HSE run on Ga3P3H2 in R3m, sheet, 1 layer (remark: doubtful) finished: ionization energy = 4.00 eV
PBE+D3(BJ) run on Si3GeC2 in Cc (remark: doubtful: it includes the strain energy of another functional's geometry) finished: formation energy = 0.09 eV per atom
PET-OMat-S+D3(BJ) (machine-learned potential) run on BiSbSTe2 in R3m finished: volume = 30.0 Å³ per atom
GGA-PBE run on cadmium zinc oxide (CdZn2O3) in P3m1, (11-20) surface, 5.1-Å-thick slab finished: ionization energy = 5.75 eV
GGA-PBEsol run on Al3GaAs2Sb2 in Pmm2 finished: bulk modulus = 61 GPa
RPBE run on hafnium niobium nitride (HfNb3N4) in Pm-3m finished: density of states within about 0.4 eV of the Fermi level = 0.498 states/eV per atom
GLLB-SC run on Cd2SSe in P3m1, (11-20) surface, 6.3-Å-thick slab finished: calculated smallest direct gap = 3.486 eV
GGA-PBE run on InGaO3 in R-3, (0001) surface, 18.8 Å film finished: calculated smallest direct gap = 1.785 eV; vs experiment: bulk InGaO3 (β-Ga2O3 type, C2/m): band gap = 3.3 eV (approximate)
SevenNet-l3i5 (machine-learned potential) run on Ga3Al2PAs4 in R3m finished: shear modulus (Hill average) = 31.53 GPa, Young's modulus (Hill average) = 81.12 GPa, elastic constant C11 = 111.1 GPa, elastic constant C12 = 43.03 GPa, elastic constant C13 = 35.41 GPa, elastic constant C33 = 119.8 GPa
WC run on gallium aluminum oxide (GaAlO3) in R32, Hg_Al, sublattice concentration 1/8 finished: net spin moment of the cell = 1 μB, largest spin moment on one atom = 0.181 μB
GGA-PBE run on hcp Zn in P63/mmc, (0001) surface, 11.6 Å film (remark: doubtful: it includes the strain energy of another functional's geometry) finished: surface energy = 0.24 J/m²; vs experiment: surface energy = 0.575 J/m² (hcp, single crystal, (0001) face, cleavage)
MACE-MPA-0 (machine-learned potential) run on Mg2SnSiP4 in I-4 finished: shear modulus (Hill average) = 28.66 GPa, Young's modulus (Hill average) = 76.53 GPa, highest zone-centre vibration of the computed cell = 407.7 cm⁻¹, energy of mixing from MgSiP2 and MgSnP2 in the I-42d structure = -8.266 meV/atom, Poisson's ratio (Hill average) = 0.335, longitudinal speed of sound in a polycrystal = 6.357 km/s